Computed values

With DFT-PBEsol, we obtain for NiVI$_2$F (C2/m) a ⟨d$_{NN}$⟩ (Ni site, 4-fold coordination) of 2.578 Å.

With DFT-PBEsol, we obtain for ZnNiS$_2$ (C2/m) a ⟨d$_{NN}$⟩ (Ni site, 4-fold coordination) of 2.188 Å.

Calculations on Zn$_2$NiO$_3$ (Cm) with DFT-PBEsol (remark: not the ground state) yield a ⟨d$_{NN}$⟩ (Ni site, 4-fold coordination) of 1.928 Å.